Computed values

According to optB88-vdW, C4H8N2O3 [P21] (at 1 GPa) has a calculated lowest direct band-gap energy E_dir of 4.465 eV.

At the PET-OMat-S (machine-learned potential) level, ZrGe4SiN8 [I-4, no. 82] (remark: without LO-TO splitting) shows an ω_max(Γ) of 841 cm⁻¹.